Simulation summary

Au₅Ag₂Ge₂ [P1̄, #2]
functional: r²SCAN
reflectance (450 nm): 65 %
reflectance (550 nm): 69 %
reflectance (633 nm): 70 %
reflectance (650 nm): 70 %

InPd₂Mg₂ [Immm, #71]
functional: r²SCAN
reflectance (450 nm): 46 %
reflectance (550 nm): 54 %
reflectance (633 nm): 62 %
reflectance (650 nm): 65 %

Cu5InSi [P4/mmm]
functional: r²SCAN
reflectance (450 nm): 53 %
reflectance (550 nm): 53 %
reflectance (633 nm): 74 %
reflectance (650 nm): 75 %

Hf4ZrMo [C2/m]
functional: r²SCAN
reflectance (450 nm): 47 %
reflectance (550 nm): 48 %
reflectance (633 nm): 50 %
reflectance (650 nm): 51 %

Zn3GaAl3 [P63/m]
functional: r²SCAN
reflectance (450 nm): 94 %
reflectance (550 nm): 94 %
reflectance (633 nm): 94 %
reflectance (650 nm): 94 %

Hf₄S [P2/c, #13]
functional: r²SCAN
reflectance (450 nm): 49 %
reflectance (550 nm): 54 %
reflectance (633 nm): 54 %
reflectance (650 nm): 54 %

HfMn4Al [F-43m]
functional: r²SCAN
reflectance (450 nm): 53 %
reflectance (550 nm): 61 %
reflectance (633 nm): 65 %
reflectance (650 nm): 65 %

WTaO₆ [Fm3̄m, #225]
functional: r²SCAN
reflectance (450 nm): 26 %
reflectance (550 nm): 17 %
reflectance (633 nm): 13 %
reflectance (650 nm): 13 %

Sr5AuIn4 [P4/mmm]
functional: r²SCAN
reflectance (450 nm): 54 %
reflectance (550 nm): 55 %
reflectance (633 nm): 64 %
reflectance (650 nm): 66 %

BaCaAgAu [Amm2]
functional: r²SCAN
reflectance (450 nm): 50 %
reflectance (550 nm): 48 %
reflectance (633 nm): 56 %
reflectance (650 nm): 57 %

CaAgIn5 [P4/mmm]
functional: r²SCAN
reflectance (450 nm): 70 %
reflectance (550 nm): 75 %
reflectance (633 nm): 78 %
reflectance (650 nm): 78 %

SrCu [Pnma]
functional: r²SCAN
reflectance (450 nm): 47 %
reflectance (550 nm): 62 %
reflectance (633 nm): 67 %
reflectance (650 nm): 67 %

RhLaSi [P2₁/c, #14]
functional: r²SCAN
reflectance (450 nm): 50 %
reflectance (550 nm): 51 %
reflectance (633 nm): 51 %
reflectance (650 nm): 50 %

LaCa₃Te₄ [I4/mmm, #139]
functional: r²SCAN+rVV10
reflectance (450 nm): 23 %
reflectance (550 nm): 17 %
reflectance (633 nm): 13 %
reflectance (650 nm): 12 %

YBaSi₄ [Pbam, #55]
functional: r²SCAN
reflectance (450 nm): 45 %
reflectance (550 nm): 48 %
reflectance (633 nm): 54 %
reflectance (650 nm): 55 %

Ga₂AuSc₃ [P4/mmm, #123]
functional: r²SCAN
reflectance (450 nm): 50 %
reflectance (550 nm): 55 %
reflectance (633 nm): 57 %
reflectance (650 nm): 58 %

Sn₃Pb₂Se₆ [C2/m, #12]
functional: r²SCAN+rVV10
reflectance (450 nm): 47 %
reflectance (550 nm): 46 %
reflectance (633 nm): 43 %
reflectance (650 nm): 43 %

Sn6SeS5 [C2/m]
functional: r²SCAN+rVV10
reflectance (450 nm): 61 %
reflectance (550 nm): 57 %
reflectance (633 nm): 55 %
reflectance (650 nm): 54 %

Al₉Ir₂Ca [P6/mmm, #191]
functional: r²SCAN
reflectance (450 nm): 63 %
reflectance (550 nm): 59 %
reflectance (633 nm): 52 %
reflectance (650 nm): 51 %

Al₄Ga₃PdLa₂ [P4̄m2, #115]
functional: r²SCAN
reflectance (450 nm): 55 %
reflectance (550 nm): 60 %
reflectance (633 nm): 61 %
reflectance (650 nm): 61 %

BiLa₂CaN [P4/mmm, #123]
functional: r²SCAN+rVV10
reflectance (450 nm): 30 %
reflectance (550 nm): 17 %
reflectance (633 nm): 16 %
reflectance (650 nm): 22 %

Sc₆GeAs₃S₂ [C2/m, #12]
functional: r²SCAN
reflectance (450 nm): 38 %
reflectance (550 nm): 38 %
reflectance (633 nm): 37 %
reflectance (650 nm): 37 %

Ga₂In₂Pt₃ [C2/m, #12]
functional: r²SCAN
reflectance (450 nm): 47 %
reflectance (550 nm): 56 %
reflectance (633 nm): 61 %
reflectance (650 nm): 62 %

Sn₂PdRhSr [I4̄m2, #119]
functional: r²SCAN
reflectance (450 nm): 37 %
reflectance (550 nm): 39 %
reflectance (633 nm): 46 %
reflectance (650 nm): 48 %

Pd₂AsO₆ [P4₂/mnm, #136]
functional: r²SCAN
reflectance (450 nm): 30 %
reflectance (550 nm): 28 %
reflectance (633 nm): 24 %
reflectance (650 nm): 27 %

Ga₃AuSr [Cmcm, #63]
functional: r²SCAN
reflectance (450 nm): 54 %
reflectance (550 nm): 57 %
reflectance (633 nm): 62 %
reflectance (650 nm): 63 %

La3Ag2Au4 [C2/m]
functional: r²SCAN
reflectance (450 nm): 46 %
reflectance (550 nm): 52 %
reflectance (633 nm): 64 %
reflectance (650 nm): 67 %

SnCu₅Pt₆ [Immm, #71]
functional: r²SCAN
reflectance (450 nm): 57 %
reflectance (550 nm): 56 %
reflectance (633 nm): 57 %
reflectance (650 nm): 57 %

FrInBi2 [C2/c]
functional: r²SCAN+rVV10
reflectance (450 nm): 45 %
reflectance (550 nm): 44 %
reflectance (633 nm): 41 %
reflectance (650 nm): 40 %

MnS2 [Pnnm]
functional: r²SCAN
reflectance (450 nm): 47 %
reflectance (550 nm): 46 %
reflectance (633 nm): 41 %
reflectance (650 nm): 39 %

AlPt₂SrSi [P4/nmm, #129]
functional: r²SCAN
reflectance (450 nm): 49 %
reflectance (550 nm): 58 %
reflectance (633 nm): 68 %
reflectance (650 nm): 69 %

AlGa₂Cu₈ [C2/m, #12]
functional: r²SCAN
reflectance (450 nm): 57 %
reflectance (550 nm): 60 %
reflectance (633 nm): 70 %
reflectance (650 nm): 73 %